Relaxed structures from a DFT study of a C vacancy near the interface of nitrided SiO2 on the polar faces of 4H-SiC

They can include metastable forms and reference structures, such as a clean host or a free molecule. Learned potentials proposed many of the starting structures, and made any amorphous part.

A periodic cell (C165H6N26O124Si244, charge -2), relaxed in HSE06:
565
Lattice="10.6704 11.089 0 -11.524 11.089 0 -0.4669 -0.38 26.8402" pbc="T T T"
C -3.526 11.798 0.561
C 7.562 11.8 0.557
C 3.297 7.304 0.71
C 0.211 7.955 0.694
C -9.485 13.163 0.721
C 1.607 13.162 0.737
C 2.865 18.396 0.721
C -0.216 19.049 0.714
C -0.964 2.95 0.814
C -4.757 6.528 0.771
C -1.389 14.04 0.827
C -5.179 17.623 0.774
C 1.222 5.075 0.873
N -2.715 8.795 0.909
N 8.385 8.802 0.925
N -5.679 9.572 0.884
N 5.411 9.578 0.898
N -0.546 10.98 0.922
N 10.55 10.983 0.917
N -6.506 12.479 0.939
C 0.79 16.164 0.897
N -1.844 5.835 1.024
N -8.639 10.262 0.959
N 2.455 10.261 0.966
N 4.58 12.478 0.951
N -4.418 14.712 0.995
N 6.669 14.708 0.991
N -7.318 15.392 0.986
N 3.767 15.388 1.003
N -2.267 16.928 1.039
Si -6.065 7.867 1.316
Si 5.033 7.867 1.317
Si -1.045 9.296 1.32
Si -3.986 10.014 1.281
Si 7.11 10.019 1.289
Si -1.787 12.233 1.336
Si 9.305 12.232 1.328
Si -1.467 20.396 1.34
Si 0.773 3.348 1.437
Si 2.953 5.527 1.447
Si -3.045 7.086 1.426
Si 1.998 8.56 1.353
Si -6.947 10.768 1.383
Si 4.143 10.77 1.394
Si -9.939 11.427 1.383
Si 1.155 11.423 1.388
Si -4.834 13.004 1.374
Si 6.257 13.003 1.375
Si -7.753 13.694 1.381
Si 3.336 13.692 1.395
Si -3.468 18.182 1.438
Si 1.57 19.66 1.371
Si -2.318 4.146 1.454
Si -0.155 6.26 1.485
Si 0.342 14.436 1.455
Si -2.742 15.241 1.465
Si -5.673 15.882 1.461
Si 5.418 15.878 1.463
Si 2.521 16.623 1.46
Si -0.582 17.357 1.507
C -6.099 7.787 3.221
C 4.998 7.784 3.221
C 1.996 8.505 3.243
C -0.965 9.248 3.224
C -3.959 10.04 3.2
C 7.132 10.043 3.208
C -1.834 12.234 3.232
C 9.251 12.233 3.214
C -1.383 20.354 3.247
C 0.751 3.353 3.289
C -2.265 4.099 3.311
C 2.888 5.573 3.307
C -0.116 6.299 3.328
C -3.115 7.067 3.294
C -6.94 10.741 3.252
C 4.144 10.745 3.273
C -9.936 11.495 3.256
C 1.155 11.479 3.27
C -4.803 12.957 3.256
C 6.283 12.956 3.259
C -7.8 13.699 3.258
C 3.285 13.695 3.282
C 0.323 14.439 3.316
C -2.685 15.193 3.324
C -5.658 15.933 3.318
C 5.43 15.93 3.321
C 2.456 16.675 3.322
C -3.535 18.164 3.306
C 1.567 19.616 3.264
C -0.541 17.399 3.352
Si 0.294 1.628 3.884
Si 2.457 3.832 3.929
Si -0.547 4.57 3.935
Si -3.538 5.339 3.938
Si 4.587 6.07 3.925
Si 1.595 6.792 3.923
Si -1.403 7.546 3.921
Si -4.393 8.31 3.88
Si 6.703 8.312 3.885
Si -7.381 9.026 3.89
Si 3.712 9.014 3.883
Si 0.727 9.746 3.89
Si -2.252 10.496 3.862
Si 8.842 10.505 3.872
Si -5.239 11.241 3.895
Si 5.852 11.241 3.9
Si -8.216 11.976 3.89
Si 2.863 11.971 3.913
Si -0.122 12.707 3.905
Si -3.11 13.455 3.91
Si 7.982 13.452 3.905
Si -6.091 14.191 3.915
Si 5.001 14.191 3.917
Si 2.029 14.938 3.937
Si -3.961 16.435 3.947
Si 4.159 17.168 3.929
Si 1.168 17.908 3.945
Si -1.825 18.657 3.943
Si 0.309 20.879 3.932
Si -0.971 15.671 3.95
C 0.263 1.649 5.733
C -8.177 11.982 5.739
C 2.446 3.826 5.803
C -0.556 4.584 5.799
C -3.545 5.335 5.811
C 4.581 6.065 5.803
C 1.59 6.791 5.804
C -1.407 7.545 5.801
C -4.397 8.292 5.781
C 6.695 8.293 5.785
C -7.376 9.021 5.788
C 3.712 9.008 5.784
C 0.734 9.741 5.781
C -10.347 9.829 5.847
C -2.248 10.488 5.762
C 8.834 10.497 5.769
C -5.227 11.235 5.787
C 5.847 11.235 5.794
C 2.865 11.973 5.801
C -0.119 12.709 5.791
C -3.099 13.453 5.795
C 7.972 13.452 5.789
C -6.076 14.196 5.79
C 5 14.194 5.799
C 2.021 14.946 5.814
C -0.968 15.683 5.823
C -3.958 16.433 5.821
C 4.154 17.167 5.808
C 1.166 17.925 5.829
C -1.822 18.668 5.824
Si 0.721 3.332 6.433
Si -2.266 4.092 6.412
Si 2.874 5.546 6.42
Si -0.129 6.301 6.416
Si -3.116 7.056 6.426
Si -6.1 7.8 6.432
Si 4.996 7.782 6.426
Si 2.011 8.508 6.428
Si -0.973 9.261 6.418
Si -3.956 10.006 6.416
Si 7.133 10.009 6.421
Si -6.941 10.745 6.427
Si 4.142 10.733 6.422
Si 1.158 11.464 6.406
Si -1.827 12.207 6.402
Si 9.26 12.216 6.408
Si -4.809 12.959 6.425
Si 6.275 12.958 6.427
Si -7.784 13.679 6.433
Si 3.298 13.703 6.422
Si 0.311 14.442 6.422
Si -2.684 15.189 6.419
Si -5.667 15.914 6.433
Si 5.423 15.923 6.431
Si 2.448 16.682 6.433
Si -0.547 17.428 6.434
Si -3.534 18.161 6.437
Si -9.084 8.578 6.466
Si -9.895 11.639 6.464
Si -1.381 20.405 6.456
C 0.692 3.281 8.275
C -2.298 4.093 8.278
C -5.26 4.824 8.315
C 2.869 5.527 8.288
C -0.13 6.29 8.286
C -3.113 7.044 8.315
C -6.094 7.776 8.32
C 4.986 7.765 8.313
C 2.011 8.496 8.321
C -0.961 9.252 8.308
C -3.933 9.986 8.305
C 7.115 9.992 8.311
C -6.872 10.701 8.312
C 4.135 10.722 8.315
C 1.162 11.451 8.283
C -1.82 12.193 8.277
C 9.185 12.207 8.274
C -4.793 12.948 8.309
C 6.246 12.954 8.311
C -7.809 13.607 8.277
C 3.294 13.701 8.296
C 0.31 14.438 8.3
C -2.691 15.19 8.287
C -5.689 15.894 8.315
C 2.448 16.677 8.307
C -0.553 17.433 8.307
C -3.539 18.149 8.324
C -1.379 20.416 8.339
C -9.082 8.583 8.353
Si -9.624 12.56 8.7
Si -1.02 2.83 8.843
Si -3.98 3.59 8.932
Si 1.154 5.01 8.863
Si -1.83 5.792 8.923
Si -4.824 6.544 8.945
Si 3.283 7.241 8.948
Si 0.3 7.996 8.944
Si -2.667 8.764 8.937
Si -5.643 9.488 8.947
Si 5.416 9.482 8.947
Si -0.536 10.976 8.933
Si -3.526 11.714 8.931
Si 7.533 11.722 8.934
Si -6.522 12.439 8.918
Si 4.555 12.456 8.94
Si 1.603 13.17 8.887
Si -1.43 13.931 8.866
Si -4.393 14.676 8.931
Si -7.421 15.327 8.925
Si 0.736 16.207 8.897
Si -2.25 16.91 8.937
Si -5.256 17.621 8.942
Si -0.089 0.031 9.007
Si -7.812 7.321 8.969
Si 8.432 8.8 8.951
Si 2.43 10.221 8.952
Si -8.615 10.356 9.028
Si 3.708 15.428 8.951
Si -0.121 19.168 8.971
C -1.029 2.808 10.699
C 1.163 5.063 10.727
C -9.497 13.04 10.667
C 1.615 13.147 10.747
C -1.439 13.916 10.714
C -3.968 3.585 10.827
C -1.826 5.783 10.824
C -4.819 6.533 10.841
C -2.673 8.765 10.832
C 5.406 9.466 10.847
C -0.532 10.978 10.837
C -3.528 11.709 10.829
C 7.541 11.711 10.834
C -6.52 12.42 10.824
C 4.555 12.444 10.835
C -4.386 14.671 10.826
C -7.392 15.371 10.839
C 0.737 16.193 10.757
C -2.253 16.883 10.838
C -5.257 17.611 10.837
C -3.12 19.853 10.845
C 3.275 7.241 10.854
C -7.813 7.258 10.876
C 0.283 7.994 10.852
C -5.666 9.466 10.852
C -8.645 10.185 10.946
C 2.42 10.211 10.863
C -11.676 10.966 10.918
C 3.716 15.409 10.86
C -0.147 19.107 10.883
Si 0.752 3.249 11.058
Si 0.303 14.419 11.138
Si -1.406 1.128 11.447
Si -2.229 4.04 11.417
Si -3.1 7.031 11.425
Si -1.813 12.221 11.428
Si -4.829 12.943 11.428
Si 6.265 12.951 11.436
Si -7.857 13.62 11.396
Si -2.664 15.144 11.429
Si -3.544 18.123 11.432
Si -5.232 4.811 11.474
Si 2.835 5.498 11.459
Si -0.112 6.239 11.46
Si -6.107 7.742 11.494
Si 4.978 7.729 11.481
Si -9.103 8.48 11.513
Si 1.985 8.469 11.474
Si -0.972 9.261 11.465
Si -3.969 9.986 11.45
Si 7.112 9.989 11.452
Si -6.946 10.701 11.48
Si 4.135 10.711 11.455
Si -9.943 11.444 11.52
Si 1.163 11.47 11.495
Si 3.273 13.68 11.457
Si -5.679 15.88 11.457
Si 2.418 16.623 11.491
Si -0.549 17.366 11.49
Si -1.423 20.359 11.5
C 0.743 3.283 12.805
C 0.306 14.405 12.863
C -1.385 1.162 13.349
C -2.194 4.034 13.338
C -3.094 7.044 13.292
C -3.98 9.995 13.34
C 7.102 9.996 13.343
C 4.131 10.697 13.348
C -1.795 12.246 13.328
C -4.839 12.956 13.303
C 6.249 12.963 13.309
C -7.843 13.666 13.339
C -2.624 15.124 13.348
C -3.532 18.13 13.302
C -5.192 4.819 13.392
C 2.821 5.474 13.405
C -0.125 6.228 13.418
C -6.126 7.707 13.42
C 4.963 7.701 13.404
C -9.134 8.457 13.403
C 1.967 8.463 13.363
C -0.981 9.295 13.377
C -6.948 10.693 13.375
C 3.256 13.689 13.368
C -5.626 15.898 13.378
C 2.396 16.576 13.434
C -0.56 17.324 13.449
C -1.422 20.378 13.414
C -9.938 11.476 13.524
C 1.163 11.491 13.485
Si 2.208 3.702 13.834
Si -0.362 4.351 13.837
Si 0.358 1.819 13.869
Si -2.695 2.349 13.921
Si -3.426 5.315 13.907
Si -1.412 7.559 13.936
Si -7.414 8.966 13.94
Si 3.682 8.963 13.914
Si -2.289 10.54 13.936
Si 8.797 10.543 13.948
Si -5.264 11.236 13.945
Si 5.822 11.238 13.938
Si -0.071 12.915 13.882
Si -3.12 13.433 13.911
Si 1.78 14.812 13.879
Si -0.806 15.456 13.886
Si -3.869 16.401 13.912
Si 4.544 5.937 14.032
Si -6.544 5.951 14.05
Si -4.392 8.249 13.961
Si 6.691 8.247 13.96
Si -8.194 11.957 14.004
Si 2.904 11.964 13.995
Si -6.118 14.193 13.961
Si 4.99 14.205 13.981
Si -1.855 18.652 13.963
Si 1.567 6.702 14.06
Si -10.387 9.723 14.084
Si 0.72 9.725 14.052
Si 1.134 17.801 14.092
C 0.732 3.293 15.132
C 0.303 14.372 15.174
H -4.369 8.243 15.442
H 6.7 8.24 15.441
O -3.134 5.438 15.524
O 3.486 8.92 15.539
O -3.57 16.518 15.53
O -2.73 2.194 15.565
O -7.61 8.91 15.568
O -2.535 10.731 15.574
O 8.533 10.733 15.585
O -7.876 12.05 15.631
O 3.204 12.05 15.622
O -3.126 13.272 15.554
O 4.546 5.663 15.68
N -1.577 7.756 15.656
N -5.211 11.495 15.69
N 5.861 11.494 15.684
N -6.154 14.184 15.733
N 4.936 14.186 15.748
O 4.126 16.758 15.695
N -2.021 18.835 15.681
N 1.629 6.775 15.848
N 0.741 9.411 15.802
N 0.303 20.488 15.835
N 1.196 17.855 15.879
H 0.711 3.281 16.22
Si -3.591 11.838 16.178
Si 7.481 11.844 16.18
Si -8.973 8.411 16.289
Si 2.13 8.415 16.265
Si -6.459 12.549 16.277
Si 4.619 12.548 16.28
H 0.285 14.342 16.262
Si -2.1 6.303 16.413
Si -2.54 17.379 16.429
O -0.736 5.426 16.704
Si -0.609 8.757 16.681
Si -6.518 15.571 16.711
Si 4.585 15.576 16.725
O -1.172 16.506 16.719
Si -1.05 19.834 16.705
Si 0.612 6.242 17.165
Si 0.174 17.324 17.189
O -4.974 5.165 17.709
O -2.869 6.756 17.734
O 0.035 7.668 17.712
O -5.418 16.253 17.709
O -3.309 17.829 17.75
O -0.41 18.746 17.741
O -8.525 8.413 17.823
O 2.583 8.417 17.797
O -1.3 9.679 17.821
O -3.588 11.952 17.761
O 7.474 11.96 17.761
O -7.605 15.008 17.824
O 3.498 15.018 17.839
O -1.757 20.755 17.836
O -6.604 12.605 17.898
O 4.465 12.599 17.899
Si -4.213 6.34 18.508
Si -4.656 17.417 18.52
O 1.156 5.649 18.603
O 0.721 16.73 18.624
O -5.124 7.668 18.688
O 5.96 7.659 18.701
Si -7.522 13.665 18.736
Si 3.562 13.668 18.743
O 0.292 0.634 18.806
O -0.166 11.748 18.834
O -9.001 13.057 18.946
O 2.076 13.072 18.944
Si -1.085 10.46 19.211
Si -1.51 21.554 19.209
Si 2.459 8.852 19.327
O -5.077 10.334 19.296
O 6.039 10.326 19.309
O 2.054 10.416 19.35
Si -3.9 11.454 19.252
Si 7.195 11.467 19.258
Si -8.632 8.841 19.355
O -9.018 10.409 19.396
Si -9.798 11.818 19.557
Si 1.285 11.827 19.553
Si -5.56 8.833 19.724
Si 5.53 8.832 19.731
O -2.535 10.794 19.765
O 8.581 10.855 19.77
O -3.652 5.808 19.921
O -4.092 16.886 19.933
Si 0.681 6.376 20.014
O -7.148 8.756 19.976
O 3.938 8.784 19.961
Si 0.246 17.462 20.031
O -0.955 6.202 20.119
O 1.427 7.838 20.07
O -4.099 12.794 20.13
O 6.973 12.807 20.129
O -1.391 17.296 20.128
O 1.001 18.918 20.095
O -6.913 13.87 20.213
O 4.171 13.863 20.22
O -0.377 9.824 20.565
O -0.809 20.913 20.564
Si -2.293 5.505 20.743
Si -2.726 16.591 20.748
O -2.181 3.876 20.845
O -2.6 14.963 20.842
O -4.874 8.47 21.132
O 6.193 8.461 21.148
O -10.119 11.971 21.151
O 1 11.959 21.156
Si -3.194 2.698 21.324
Si -3.609 13.783 21.323
O 1.189 5.68 21.393
O 0.746 16.759 21.409
Si -6.4 13.7 21.731
Si 4.689 13.697 21.737
Si -10.894 10.698 21.824
Si 0.211 10.694 21.826
O -4.98 14.468 21.867
O 6.107 14.472 21.873
O -2.533 6.102 22.216
O -3.474 10.416 22.164
O 7.616 10.408 22.152
O -6.081 12.168 22.168
O 5.012 12.166 22.172
O -2.958 17.184 22.224
O -2.473 1.831 22.488
Si -4.478 9.208 22.494
Si 6.61 9.204 22.501
O -2.89 12.926 22.496
O -7.528 14.218 22.747
O -0.577 0.072 22.767
O -9.836 9.945 22.794
O 1.257 9.937 22.805
O -0.994 11.17 22.765
O 3.56 14.212 22.755
Si 1.292 5.79 22.997
Si -2.551 11.426 23.007
Si 8.535 11.42 22.999
Si 0.858 16.873 23.012
O -5.759 9.82 23.254
O 5.339 9.823 23.271
O -3.752 8.147 23.422
O 7.345 8.144 23.423
O 1.848 4.38 23.518
Si -3.362 6.596 23.489
O 2.331 6.932 23.46
Si -6.226 11.331 23.546
O 1.412 15.461 23.534
Si -3.787 17.684 23.496
O 1.905 18.01 23.469
Si 4.865 11.334 23.552
O -4.695 5.703 23.689
O -5.118 16.787 23.694
O -0.093 6.114 23.751
O -0.521 17.206 23.771
O -7.786 11.309 23.877
O 3.304 11.31 23.878
Si 3.192 3.672 24.029
Si 2.761 14.757 24.038
Si -9.059 10.376 24.157
Si 2.035 10.374 24.165
O -2.895 11.109 24.571
O 8.181 11.104 24.561
O -6.518 7.323 24.671
O 4.583 7.324 24.662
O 4.201 4.691 24.773
Si -5.806 5.875 24.84
Si 5.293 5.875 24.842
O -2.45 6.544 24.799
Si -8.11 7.534 24.804
Si 2.991 7.535 24.797
O -5.366 11.957 24.785
O 5.717 11.969 24.791
O 3.771 15.779 24.775
O -2.878 17.636 24.809
O -8.539 9.067 24.917
O 2.561 9.067 24.926
Si -0.968 6.055 25.113
O -10.008 11.245 25.12
O 1.089 11.244 25.133
O -8.875 13.639 25.057
O 2.224 13.637 25.072
Si -1.398 17.149 25.131
O -0.044 2.18 25.224
O -0.469 13.272 25.237
O -2.812 2.362 25.357
O -3.235 13.453 25.367
O -1.123 4.477 25.479
Si -3.908 11.956 25.532
Si 7.179 11.958 25.528
O -1.55 15.569 25.496
Si 1.433 1.671 25.692
Si 1.006 12.76 25.704
Si -1.357 2.918 25.843
Si -1.782 14.01 25.855
O 2.559 6.731 26.141
O -0.295 7.151 26.137
O -4.999 5.893 26.227
O -5.423 16.991 26.228
O 2.123 17.827 26.152
O -0.726 18.243 26.157
H 0.799 4.709 26.625
H 0.362 15.794 26.648
